| formula | symmetry | method | result |
|---|---|---|---|
| Sm(IO3)3 | P21/c, no. 14 | r2SCAN | distance to the next valence band 0.00 eV |
| MgRh2Si | P4/mmm | r2SCAN | reflectance (450 nm) 47 %; reflectance (550 nm) 50 %; reflectance (633 nm) 53 %; reflectance (650 nm) 53 % |